Simulation summary

In₃PAs₂ in Cmc2₁ | PET-MAD-S 1.6 (machine-learned potential) (remark: without LO-TO splitting) | highest zone-center phonon frequency: 311 cm⁻¹
ordered Mg₀.₅Zn₀.₅O in P3m1, P3m1-type order, 38% pairs of dissimilar atoms | DFT-PBE | density: 4.120 g/cm³ | mean distance to the nearest neighbour: 1.996 Å | lattice constant a: 3.300 Å | lattice constant c: 20.80 Å
ZrGeTe₄ in Cmc2₁, [100], [001] shear strain component = +2.25% | PBE+D3(BJ) (remark: doubtful: the gap is so narrow that the bands may be crossed or inverted) | theoretical smallest direct gap: 0.160 eV
ordered Ge₁.₅Sn₁.₅N₄ in Pm | mBJ | mean electron effective mass: 0.23 electron masses